Calculated properties

non-crystalline SiO₂ with 4.1 surface OH groups per square nanometer, dicarbonyl(methylcyclopentadienyl)(nitrosyl)molybdenum adsorbed, surface cell area 1.45 nm²; ωB97M-V//r2SCAN+rVV10 (remark: not checked against measurements; one patch of a glass that a learned potential made; the slab has a lower form); non-dissociative adsorption energy (negative if bound): -1.34 eV
host O atom near the interface of a-SiO₂ on a-InGaZnO₄ (model 2), 3.0 Å into the amorphous SiO2 from interface 2, total charge +1, reaction: O-H → H on another O, sought towards the channel's middle; r2SCAN (remark: one path at one site in one model; not checked against measurements); Ea (forward): 0.17 eV; backward barrier: 0.11 eV; EFS − EIS: 0.06 eV